Computed values

monoclinic GaInAu2 in P2_1/m was studied in r2SCAN, where its DOS(EF) equals 0.28 per eV per atom.
Within r2SCAN+rVV10, triclinic C11H16ClNO2 in P-1 is found to have a shortest H–O bond length of 1.01 Å, a shortest C–H bond length of 1.08 Å, a shortest C–O bond length of 1.22 Å, a shortest C–N bond length of 1.35 Å, a shortest C–C distance of 1.38 Å and a shortest H–Cl bond length of 1.95 Å.
Within r2SCAN, orthorhombic InZn5Sc6 in Immm (remark: metallic, and in good metals electrons carry most of the heat) is found to have a bulk modulus divided by modulus of rigidity of 1.67, a longitudinal wave velocity of 5.30 km/s, a transverse sound velocity of 3.06 km/s, a Debye velocity of 3.39 km/s, a Debye temperature TD of 378 K and a theoretical minimum κL of 0.89 W/(m K).
orthorhombic AgYSrS3 in Pnma was studied in r2SCAN, where its ⟨q_Bader⟩(Ag) equals 0.21 e, its ⟨q_Bader⟩(Sr) equals 1.57 e, its ⟨q_Bader⟩(Y) equals 2.02 e and its ⟨q_Bader⟩(S) equals -1.26 e.
tetragonal AlIn4Hf15 in P4/mmm was studied in r2SCAN, where its real relative permittivity (n² − k²) at 633 nm equals -9.3 and its imaginary part of the dielectric function at 633 nm equals 25.
Within r2SCAN, orthorhombic Zn10Cu2Ca in Fmmm is found to have a DOS(EF) of 0.36 per eV per atom.
hexagonal CuZr5Ge3 in P6_3/mcm was studied in r2SCAN, where its occupation n_4p per Ge atom equals 3.1 and its Ge 4p-band center vs. EF (occupied states) equals -2.68 eV.
Within r2SCAN, Y4Sn2Ge in C2/m is found to have a saturation magnetic polarisation Js of 0.10 T and a spin polarization at the Fermi level of 10 %.